Calculations on Zn2TiMoN4 [P63/mmc] with r2SCAN yield a formation energy of -0.6 eV/atom.

Calculations on Cu4AuPO4 [I4/m, No. 87] with r2SCAN+rVV10 yield a formation energy of -0.7 eV/atom.

With r2SCAN, we obtain for Ti2TcO6 [P-31m, No. 162] a formation energy of -2.7 eV/atom.

With r2SCAN, we obtain for WOs3 [P-6m2] a formation energy of 0.1 eV/atom.